We ran DFT (r2SCAN) on intermetallic CoGa₂Al₆(001) (Immm, orthorhombic) (6.2 Å thick) and found that its E_surf is 0.98 J m-2.
We ran DFT (r2SCAN) on ordered Cs₀.₅Li₀.₅I(100) (P4/nmm, tetragonal) (11.0 Å thick) and found that its E_surf is 0.13 J m-2.
When intermetallic Ti₂Ni₂AlBi(110) (I4̄2d, tetragonal) (8.3 Å thick) is calculated with DFT (r2SCAN), the E_surf is 1.81 J m-2.
We ran DFT (PBEsol) on a (010)-oriented surface of rubidium lithium cadmium oxide (RbLiCd₃O₄) (Cm, monoclinic) (5.5 Å thick) and found that its E_surf is 0.78 J m-2.
When a (100)-oriented surface of tantalum aluminum silicide (Ta₄AlSi) (I422, tetragonal) (12.4 Å thick) is calculated with HSE12s (remark: doubtful: it includes the strain energy of another functional's geometry), the E_surf is 3.25 J m-2.
We ran DFT (PBEsol) on intermetallic Cu₃Sn(112̄0) (P6₃/mmc, hexagonal) (11.0 Å thick) and found that its E_surf is 1.20 J m-2.
We ran hybrid DFT (HSE06) on the (010) surface of Ti4Mo (P21/m) (8.7 Å film) (remark: doubtful: it includes the strain energy of another functional's geometry) and found that its E_surf is 2.07 J m-2.
We ran DFT (PBEsol) on intermetallic BaCaPb(100) (P4/nmm, tetragonal) (10.5 Å thick) and found that its E_surf is 0.60 J m-2.
We ran DFT (PBEsol) on intermetallic MgTi₂Ga₂(100) (P4/mbm, tetragonal) (10.4 Å thick) and found that its E_surf is 1.94 J m-2.
We ran DFT (PBEsol) on NbTi₂SiC₄(112̄0) (P3m1, trigonal) (8.1 Å thick) and found that its E_surf is 2.02 J m-2.
We ran MACE-MPA-0 (machine-learned potential) on a (010)-oriented surface of scandium nickel silicide (Sc₂Ni₂Si) (C2/c, monoclinic) (5.0 Å thick) and found that its E_surf is 1.51 J m-2.
When intermetallic VMo₆(0001) (R3̄m, rhombohedral) (6.3 Å thick) is calculated with SevenNet-l3i5 (machine-learned potential), the E_surf is 3.00 J m-2.
We ran vdW-DF on the (110) surface of Pd2B (Pnnm) (3.5 Å film) (remark: doubtful: it includes the strain energy of another functional's geometry) and found that its E_surf is 1.21 J m-2.
When intermetallic Fe₂Ir₃(101̄1) (R3̄m, rhombohedral) (6.9 Å thick) is calculated with PET-OMat-S (machine-learned potential), the E_surf is 2.52 J m-2.
When a (100)-oriented surface of calcium platinum oxide (Ca₂PtO₄) (Pbam, orthorhombic) (11.4 Å thick) is calculated with HISS+SOC (remark: doubtful: it includes the strain energy of another functional's geometry), the E_surf is 2.09 J m-2.
When AgBi₂O₃F(010) (P2₁/m, monoclinic) (7.1 Å thick) is calculated with DFT (r2SCAN), the E_surf is 0.35 J m-2.
We ran TM on Hf₃NbC₂Si₂(112̄0) (P3m1, trigonal) (4.8 Å thick) (remark: doubtful: it includes the strain energy of another functional's geometry) and found that its E_surf is 2.66 J m-2.
We ran hybrid DFT (HSE06) on a (010)-oriented surface of nickel tin antimonide (Ni₃Sn₂Sb₂) (Cm, monoclinic) (6.0 Å thick) (remark: doubtful: it includes the strain energy of another functional's geometry) and found that its E_surf is 1.00 J m-2.
We ran hybrid DFT (HSE06) on the (10-10) surface of NiSn (P6/mmm) (10.6 Å film) (remark: doubtful: it includes the strain energy of another functional's geometry) and found that its E_surf is 1.18 J m-2.
We ran r2SCAN+SOC on the (111) surface of Sr2Ca6Ir (Fm-3m) (6.5 Å film) (remark: doubtful: it includes the strain energy of another functional's geometry) and found that its E_surf is 0.39 J m-2.
When intermetallic ZrCoNiSn(110) (F4̄3m, cubic) (4.4 Å thick) is calculated with hybrid DFT (HSE06) (remark: doubtful: it includes the strain energy of another functional's geometry), the E_surf is 1.54 J m-2.
We ran HISS on intermetallic La₄CoBi₂(100) (I4/mmm, tetragonal) (5.0 Å thick) (remark: doubtful: it includes the strain energy of another functional's geometry) and found that its E_surf is 0.69 J m-2.
We ran DFT (PBEsol) on intermetallic V₄W₃Cr(110) (P4/mmm, tetragonal) (10.7 Å thick) and found that its E_surf is 3.14 J m-2.
We ran PBEsol+U on the (001) surface of NaCuF3 (Pnma) (8.1 Å film) (remark: doubtful: it includes the strain energy of another functional's geometry) and found that its E_surf is 0.39 J m-2.
When the (110) surface of Sr2P2O7 (C2/m) (17.0 Å film) is calculated with DFT (r2SCAN), the E_surf is 0.56 J m-2.
We ran DFT (r2SCAN) on intermetallic YScCu(101) (P4/nmm, tetragonal) (11.1 Å thick) and found that its E_surf is 1.31 J m-2.
We ran MACE-MPA-0 (machine-learned potential) on Si₂C(110) (I4₁/amd, tetragonal) (6.9 Å thick) and found that its E_surf is 2.03 J m-2.
We ran MACE-MPA-0 (machine-learned potential) on intermetallic Ca₂PtAu(110) (P4/mmm, tetragonal) (7.4 Å thick) and found that its E_surf is 0.62 J m-2.
When a (101̄0)-oriented surface of cesium bromide (CsBr) (P6₃/mmc, hexagonal) (12.9 Å thick) is calculated with hybrid DFT (HSE06), the E_surf is 0.13 J m-2.
We ran DFT-LDA on intermetallic MoCr₄(100) (I4/m, tetragonal) (9.7 Å thick) and found that its E_surf is 3.69 J m-2.
We ran r2SCAN+rVV10 on ordered Sc₀.₅Ga₀.₅N(010) (C2/m, monoclinic) (6.2 Å thick) (remark: doubtful: the cells may differ in a second way, such as a distortion that only some of them made, so their differences needn't come from the stated change) and found that its E_surf is 2.48 J m-2.
We ran hybrid DFT (HSE06) on intermetallic SrAu₂ZnGa(100) (I4̄m2, tetragonal) (8.6 Å thick) (remark: doubtful: it includes the strain energy of another functional's geometry) and found that its E_surf is 0.84 J m-2.